DFT results

r2SCAN on HSE06 geometries run on BN (F-43m), Fe on B's site, charge 0, spin 5/2, about Td symmetry, nucleus: B with 4 N at 1.56 Å, 3.61 Å from the atom with the most spin, mean of 6 alike finished: ¹¹B quadrupolar coupling constant CQ = -0.05 MHz, net spin within the atom's Voronoi cell = 0.000 electrons